First-principles data

orthorhombic Ca1 Mn1 Sr1 Te3 (Cmcm) by r²SCAN → mean Mn spin moment together with the spin it induces in its surroundings 4.91 Bohr magnetons
orthorhombic In3 La1 Y1 (Cmcm) by r²SCAN → V/N 28.1 A^3/atom
orthorhombic Co1 V5 (Cmmm) by r²SCAN → avg. spin mag. moment per Co integration sphere 1.19 Bohr magnetons
rhombohedral Cu2 Mn3 Ni1 O8 (R-3m) by r2SCAN+U → Cu magnetic moment -0.37 Bohr magnetons, Ni magnetic moment -1.66 Bohr magnetons, Mn magnetic moment 3.00 Bohr magnetons